Computed values

When a Cl–O defect pair (ClSe–OSe) in 2H-WSe$_{2}$ in P6$_{3}$/mmc (2H, expt. lattice, q = +1, defect point group C_3v) is calculated with r²SCAN, the average O–W bond length over 3 bonds to the defect O is 2.058 angstrom, the average Cl–W bond length over 3 bonds to the defect Cl is 2.491 angstrom and the total magnetic moment (spin contribution) is 0 Bohr magnetons.